DFT results

Task: estimate the r2SCAN+rVV10 result for a free-standing HfO₂ slab (parent phase: polar orthorhombic Pca21, orientation: (011), cation layers: 8) (polar axis c, with 4 H2O taken up on each face and 1 × (H⁺ taken off on the positive face and H⁺ added on the negative face) per 37 Å² cell) (remark: not checked against measurements; some molecules are loosely bound and turn easily; sensitive to the arrangement of H; the k-mesh can miss a band edge).
Answer: electron affinity from the bulk CBM at the positive polar surface 2.11 eV and electron affinity from the bulk CBM at the negative polar surface 0.53 eV

Q: What does r2SCAN+rVV10 give for a free-standing ZrO₂ slab (parent phase: polar orthorhombic Pca21, orientation: (011), cation layers: 4) (polar axis c, with 3 H2O taken up on each face and 1 × (H⁺ taken off on the positive face and H⁺ added on the negative face) per 38 Å² cell) (remark: not checked against measurements; some molecules are loosely bound and turn easily; sensitive to the arrangement of H; the k-mesh can miss a band edge)?
A: The electron affinity from the bulk CBM at the positive polar surface is 2.41 eV and the electron affinity from the bulk CBM at the negative polar surface is 2.38 eV.